Ga7AlAs8 in F-43m, As-site I, an ordered alloy, on the 16e site with 1 Al + 3 Ga neighbours at a mean 2.45 Å
functional: r2SCAN meta-GGA
nearest-neighbor I-Al distance (charge state 0): 2.72 Å
I displacement from the ideal lattice site, charge state 0: 0.19 Å